DFT results

When MnCo$_2$KCl$_8$ [R$\bar{3}$, no. 148] is calculated with r2SCAN+U+rVV10, the volume is 23.9 Å^3/atom.

When Al$_3$Y$_5$ [I4/mcm, no. 140] is calculated with DFT-r2SCAN, the volume is 27.2 Å^3/atom.

When MgRbCs$_2$F$_5$ [Immm, no. 71] is calculated with DFT-r2SCAN, the volume is 19.5 Å^3/atom.

We ran r2SCAN+U on V4O3F9 [P1] and found that its volume is 12.5 Å^3/atom.

We ran DFT-r2SCAN on TiWC [P21/c] and found that its volume is 12.5 Å^3/atom.

When HfPdTe$_2$ [P2$_1$/c, no. 14] is calculated with r2SCAN+rVV10, the volume is 26.9 Å^3/atom.

When Y6SiSe3S2 [C2/m] is calculated with DFT-r2SCAN, the volume is 23.3 Å^3/atom.

We ran DFT-r2SCAN on Sn$_{13}$Zr$_{20}$ [P2/m, no. 10] and found that its volume is 22.8 Å^3/atom.